1. pristine monoclinic HfO$_2$(001), Si atom (bonded to H and 3 C, and to Hf of the surface) of intact adsorbed SiHMe3, coverage 0.95 per nm²: HSE06 ΔSCF on r2SCAN+rVV10 geometries (remark: not checked against measurements; the surface is metastable, as it has a lower form; at best metastable, as a reacted form is lower) core-level Si 2p3/2 binding-energy shift (relative to Si bonded to H and 3 C in gaseous SiHMe3) 0.44 eV